Simulation summary

Al6P3Sb2As (space group C2), (100) surface, 18.4 Å film; GGA-PBEsol; electron affinity: 4.52 eV
manganese disulfide (MnS2) (space group #2), freestanding sheet, layer count 2; LDA+U; electron affinity: 5.45 eV
zinc-blende aluminum arsenide(110) surface, thickness t = 14.1 Å; HSE; electron affinity: 4.33 eV [experiment: AlAs (F-43m): electron affinity 3.5 eV (approximate value)]
Sb2SeTe2 (space group #160), freestanding sheet, 1-layer slab; DFT-LDA (remark: doubtful); electron affinity: 4.32 eV
ferroelectric LN(11-20) surface (space group #161), thickness t = 10.4 Å; DFT-LDA; electron affinity: 3.87 eV [experiment: LiNbO3 (R3c): electron affinity 1.5 eV]
In2AlPAs2(010) surface (space group #8), thickness t = 8.2 Å; RPBE; electron affinity: 3.72 eV
GaAlN2, film, in (100) orientation,, ~10 Å thick ({11-20} of the parent hexagonal lattice), outermost Al replaced by Sb; GGA-PBEsol; electron affinity: 2.90 eV
beta-Si3N4 (space group P63/m), (0001) surface, 4.4 Å film; GGA-PBE; electron affinity: 4.59 eV [experiment: Si3N4 (amorphous): electron affinity 2 eV]
phenacite-type germanium(IV) nitride(0001) surface, thickness t = 4.6 Å; GGA-PBEsol; electron affinity: 5.67 eV
3C-SiC (space group F-43m), (110) surface, 12.4 Å film, hydrogen-capped; DFT-LDA; electron affinity: 3.43 eV
TiSnSe4(110) surface (space group #74), thickness t = 5.2 Å; GGA-PBE; electron affinity: 5.09 eV
Hf3Se5S, sheet; GGA-PBEsol; electron affinity: 5.02 eV
Bi2Te2Se (space group R3m), sheet, 1 layer; RPBE+D3 (remark: doubtful); electron affinity: 4.20 eV
tin(IV) selenide (SnSe2), Zr at the Sn position in a sheet, 1 out of 12; HSE; electron affinity: 5.26 eV
ScInN2, film, in (110) orientation,, ~9 Å slab cut parallel to the {100} planes of the cubic parent structure; GGA-PBEsol; electron affinity: 3.77 eV
In3Ga3S2Se4 (space group #8), freestanding sheet, layer count 2; PBE+D3 (remark: doubtful); electron affinity: 4.20 eV
GaAlAsSb (space group P3m1), (11-20) surface, 8.5 Å film; HSE; electron affinity: 3.68 eV
AlBNSb(11-20) surface (space group #156), thickness t = 3.4 Å; r2SCAN+rVV10; electron affinity: 3.05 eV
wurtzite aluminum nitride(11-20) surface (space group #186), thickness t = 4.7 Å; r²SCAN; electron affinity: 3.08 eV [experiment: AlN (P63mc): electron affinity 1.9 eV]
Sc2AlN3(001) surface (space group #139), thickness t = 6.5 Å; RPBE; electron affinity: 1.82 eV
Hf4S3Se5 (space group Cm), sheet, 2 layers; PBE+D3(BJ); electron affinity: 5.07 eV
GeP, sheet; GGA-PBEsol; electron affinity: 4.04 eV
Bi4Sb2S9, freestanding sheet; HSE06@PBE; electron affinity: 5.00 eV
Ga2AlAsSb2(11-20) surface (space group #156), thickness t = 8.5 Å; r²SCAN; electron affinity: 3.96 eV